Computed values

- GeC7 (Cm, monoclinic): LDA hole effective mass mh* harmonically averaged over directions 0.567 m₀, ΔE_mix vs. P63/mmc Ge and P63/mmc C 693.1 meV atom⁻¹
- NaLiInGaS4 (I-4): PBEsol+D3 hole effective mass mh* harmonically averaged over directions 0.878 m₀
- NbMg4SbAs6 (Cm, monoclinic): HLE17 hole effective mass mh* harmonically averaged over directions 1.151 m₀, median optical transition energy E_med 2.909 eV
- Zr2N2O (I4/mmm, tetragonal): HSE (remark: doubtful) hole effective mass mh* harmonically averaged over directions 0.714 m₀
- BSi2P (I-42d, tetragonal): GGA-PBEsol (remark: doubtful: the gap is so narrow that the bands may be inverted) hole effective mass mh* harmonically averaged over directions 0.293 m₀
- Al2InAs3 (Pmn21, orthorhombic): LDA hole effective mass mh* harmonically averaged over directions 0.340 m₀
- SiBiTe3 (P-31m, trigonal), two-dimensional structure, 1-layer-thick film: r2SCAN+rVV10 hole effective mass mh* harmonically averaged over directions 0.782 m₀
- Mg5SrSe6 (C2/m, monoclinic): r²SCAN hole effective mass mh* harmonically averaged over directions 0.421 m₀
- Sn4HfSSe9 (Cm, monoclinic): r2SCAN+D3(BJ) hole effective mass mh* harmonically averaged over directions 0.369 m₀
- BiTa3K4O12 (Im-3m, cubic): r²SCAN (remark: doubtful) hole effective mass mh* harmonically averaged over directions 1.483 m₀
- ordered PtI0.75Br2.25 (P1, triclinic): r²SCAN hole effective mass mh* harmonically averaged over directions 1.031 m₀, mixing energy relative to PtI3 and PtBr3 in the C2/c structure -11.63 meV atom⁻¹
- CaNa2Br4 (C2/m, monoclinic): GGA-PBEsol (remark: doubtful) hole effective mass mh* harmonically averaged over directions 2.678 m₀, isotropic aggregate VP 2.860 km s⁻¹, transverse wave speed cT in a polycrystalline solid 1.440 km s⁻¹, Debye temperature from elastic wave velocities 155.1 K
- Mo2SSe2Te (Cm, monoclinic): rVV10 hole effective mass mh* harmonically averaged over directions 1.107 m₀, G_Hill 27.68 GPa, aggregate Young's modulus Y (VRH) 69.14 GPa, VRH Poisson's ratio 0.249
- Cs2RbAg3As2 (R-3m): WC hole effective mass mh* harmonically averaged over directions 0.981 m₀, mixing energy relative to Cs3Ag3As2 and Rb3Ag3As2 in the R-3m structure 20.22 meV atom⁻¹
- PdRb2Br3I (Amm2, orthorhombic): r²SCAN (remark: doubtful) hole effective mass mh* harmonically averaged over directions 2.414 m₀
- MgGe2O3 (C2/m): r²SCAN hole effective mass mh* harmonically averaged over directions 1.824 m₀, median optical transition energy E_med 6.110 eV
- CdI2 (P-3m1, trigonal), two-dimensional structure, 1-layer-thick film: rVV10 hole effective mass mh* harmonically averaged over directions 2.415 m₀
- Zn3BeTe3S (R3m, rhombohedral): GGA-PBEsol hole effective mass mh* harmonically averaged over directions 0.299 m₀, G_Hill 28.83 GPa, aggregate Young's modulus Y (VRH) 74.13 GPa, highest zone-center phonon frequency of the computed cell 445.6 cm⁻¹, mixing energy relative to BeZn3Te4 and BeZn3S4 in the P-43m structure 47.37 meV atom⁻¹, VRH Poisson's ratio 0.286
- InGa2TeSe2 (Cm): LDA hole effective mass mh* harmonically averaged over directions 0.142 m₀
- PbAg2Br4 (C2/m, monoclinic): r²SCAN hole effective mass mh* harmonically averaged over directions 1.696 m₀
- Au2AgK3As2 (C2/m, monoclinic): GGA-PBEsol hole effective mass mh* harmonically averaged over directions 0.331 m₀, G_Hill 11.33 GPa, aggregate Young's modulus Y (VRH) 29.78 GPa, highest zone-center phonon frequency of the computed cell 234.3 cm⁻¹, mixing energy relative to K3Au3As2 and K3Ag3As2 in the R-3m structure -7.355 meV atom⁻¹, VRH Poisson's ratio 0.315
- Rb2IBrF2 (Cmcm, orthorhombic): GGA-PBEsol hole effective mass mh* harmonically averaged over directions 1.590 m₀, mixing energy relative to RbIF and RbBrF in the I4/mmm structure -12.37 meV atom⁻¹
- In2Cu2SeS3 (C2, monoclinic): r²SCAN (remark: doubtful: the gap is so narrow that the bands may be inverted) hole effective mass mh* harmonically averaged over directions 0.249 m₀
- Tl2Cu2HfSe4 (C2/m): r2SCAN+rVV10+SOC (remark: doubtful) hole effective mass mh* harmonically averaged over directions 0.751 m₀
- GeBi2Se4 (R-3m, rhombohedral): r²SCAN hole effective mass mh* harmonically averaged over directions 0.269 m₀
- HgPdTl2Cl6 (C2/m, monoclinic): GGA-PBEsol (remark: doubtful) hole effective mass mh* harmonically averaged over directions 1.320 m₀
- LaTeO4F (C2/m, monoclinic): LDA (remark: doubtful) hole effective mass mh* harmonically averaged over directions 4.176 m₀
- Hg5CdMg4Te10 (C2, monoclinic): r²SCAN hole effective mass mh* harmonically averaged over directions 0.203 m₀, mixing energy relative to Mg2Cd3Te5 and Mg2Hg3Te5 in the I-4m2 structure 1.127 meV atom⁻¹
- TlCdSbCl6 (P312): GGA-PBEsol hole effective mass mh* harmonically averaged over directions 1.714 m₀, G_Hill 5.75 GPa, aggregate Young's modulus Y (VRH) 15.59 GPa, elastic tensor component C11 32.82 GPa, elastic tensor component C12 20.85 GPa
- Ba2Ag2S2Se (C2/m): PBEsol+D3(BJ) (remark: doubtful) hole effective mass mh* harmonically averaged over directions 0.582 m₀
- Zn3STeSe (Cc): vdW-DF-cx hole effective mass mh* harmonically averaged over directions 0.277 m₀
- MgYCuP2 (P3m1): r2SCAN+D3(BJ) hole effective mass mh* harmonically averaged over directions 0.285 m₀